{"compound": "Rh₂NiGe", "space_group": "Fm3̄m", "system": "(110) surface plane, 6.2 Å film", "method": "r²SCAN", "WF [eV]": 4.63}
{"compound": "Y₈Zn₂In", "space_group": "C2/m", "system": "(010) surface plane, 7.7 Å film", "method": "r²SCAN", "WF [eV]": 3.21}
{"compound": "ScPd5Zn4", "space_group": "P4/mmm", "system": "(101) surface, 9.3 Å film", "method": "PBEsol", "WF [eV]": 4.25}
{"compound": "Au3Sn2Bi2", "space_group": "C2/m", "system": "(110) surface, 4.0 Å film", "method": "r²SCAN", "WF [eV]": 4.24}
{"compound": "Y₂Ni₆B", "system": "(111) surface slab, about 9 Å thick (on the ordered crystal's own axes), with La for the outermost Y", "method": "LDA", "WF [eV]": 3.18}
{"compound": "Y₃Au₂Ag₃", "space_group": "P6̄2m", "system": "(101̄0) surface plane, 6.4 Å film", "method": "r²SCAN", "WF [eV]": 3.36}
{"compound": "RbCuFCl2", "space_group": "I4/mcm", "system": "(100) surface, 7.3 Å film", "method": "r2SCAN+D4", "WF [eV]": 6.35}
{"compound": "YScGa", "system": "(100) surface slab, about 8 Å thick (on the ordered crystal's own axes)", "method": "SG4", "WF [eV]": 3.83}
{"compound": "VMnAl₂", "space_group": "F4̄3m", "system": "(110) surface plane, 4.1 Å film", "method": "LDA", "remark": "doubtful", "WF [eV]": 4.32}
{"compound": "PdAu", "system": "(100) surface slab, about 9 Å thick ({0001} on the underlying hexagonal axes), with Ag for the outermost Au", "method": "PBEsol", "WF [eV]": 5.04}
{"compound": "Y₂SiSe", "space_group": "R3̄m", "system": "(112̄0) surface plane, 12.1 Å film", "method": "r2SCAN+rVV10", "WF [eV]": 3.75}
{"compound": "Pt₂NiCu₅", "space_group": "R3m", "system": "(112̄0) surface plane, 5.3 Å film", "method": "r²SCAN", "WF [eV]": 4.59}
{"compound": "ZrInSeS", "space_group": "R3m", "system": "(11-20) surface, 3.6 Å film", "method": "r²SCAN", "WF [eV]": 4.32}
{"compound": "Hf₈C₂N₃", "space_group": "C2/m", "system": "(110) surface plane, 11.0 Å film", "method": "r²SCAN", "WF [eV]": 3.11}
{"compound": "Ti4CSb2", "system": "(001) film, about 14 Å thick (on the ordered crystal's own axes), with Hf for the outermost Ti", "method": "r²SCAN", "WF [eV]": 3.49}
{"compound": "Zr2CrN3", "space_group": "Immm", "system": "(001) surface, 9.3 Å film", "method": "optPBE-vdW", "WF [eV]": 3.49}